Calculated properties

formula, space group, case, method, remark, result
tetragonal Al3 Co3 Cu1 Ru1, No. 99, -, BLYP, -, density of states within about 0.2 eV of the Fermi level 0.643 states/eV per atom; spin polarisation near the Fermi level -31.04 %; largest spin moment on one atom 1.600 μB
tetragonal Cu4 Si1, No. 87, -1% uniaxial strain parallel to [110], rVV10, -, density of states within about 0.2 eV of the Fermi level 0.260 states/eV per atom
phi-AgIn2, -, -, r²SCAN+D3(BJ)-ATM+SOC, -, density of states within about 0.2 eV of the Fermi level 0.380 states/eV per atom
1T-vanadium(IV) sulfide, No. 164, 1.5 GPa, r²SCAN+D3(BJ), -, density of states within about 0.2 eV of the Fermi level 0.710 states/eV per atom; mean Fermi velocity 3.223 10⁵ m/s
orthorhombic Ru1 Sb1, No. 62, "+2.4% equibiaxial strain in (010), other strain components zero", revTPSS, -, density of states within about 0.2 eV of the Fermi level 0.941 states/eV per atom
rhombohedral C3 Hf2 N1 Zr2, No. 166, -, PBEsol, -, density of states within about 0.2 eV of the Fermi level 0.155 states/eV per atom
TiPtGe, P4/nmm, +1.5% biaxial strain in the (001) plane, r²SCAN, -, "density of states within about 0.2 eV of the Fermi level 0.314 states/eV per atom; energy relative to the unstrained cell 5.140 meV/atom; mean in-plane stress, positive in tension 3.076 GPa"
tetragonal Co1 Cu1 Ti1, No. 107, 7.5 GPa, AM05, -, density of states within about 0.2 eV of the Fermi level 0.802 states/eV per atom; mean Fermi velocity 2.031 10⁵ m/s; largest spin moment on one atom 0.000 μB
tetragonal In4 Li1 Y5, No. 123, 4 GPa, HSE06, -, density of states within about 0.2 eV of the Fermi level 0.368 states/eV per atom
tetragonal Al1 Ir1 Li2, No. 139, in the unit cell of MgIrLi2, r²SCAN, doubtful, density of states within about 0.2 eV of the Fermi level 0.376 states/eV per atom; mean Fermi velocity 6.912 10⁵ m/s
PdV2AsTe, P21/m, -, AM05, -, density of states within about 0.2 eV of the Fermi level 0.768 states/eV per atom
L12 Pt3Ag, No. 221, +2.25% uniaxial strain parallel to [111], r²SCAN, -, "density of states within about 0.2 eV of the Fermi level 0.895 states/eV per atom; mean Fermi velocity 4.197 10⁵ m/s; energy relative to the unstrained cell 5.094 meV/atom; uniaxial stress, positive in tension 4.616 GPa"
monoclinic Ag2 Ba2 Ga1 Pb1 Zn4, No. 5, -0.8% uniaxial strain parallel to [010], WC, -, density of states within about 0.2 eV of the Fermi level 0.459 states/eV per atom
Mo2IrPt5, Amm2, -1% biaxial strain in the (001) plane, PBEsol, -, "density of states within about 0.2 eV of the Fermi level 0.863 states/eV per atom; energy relative to the unstrained cell 5.081 meV/atom; mean in-plane stress, positive in tension -5.405 GPa"
Ti2AlN MAX phase, -, "(11-20) biaxial strain, ε = +1.5%", PBEsol, -, "density of states within about 0.2 eV of the Fermi level 0.476 states/eV per atom; energy relative to the unstrained cell 5.965 meV/atom; mean in-plane stress, positive in tension 5.220 GPa"
trigonal Cu1 Ni1 Pt1, No. 156, -, N12, -, density of states within about 0.2 eV of the Fermi level 1.155 states/eV per atom; spin polarisation near the Fermi level -34.40 %; largest spin moment on one atom 0.560 μB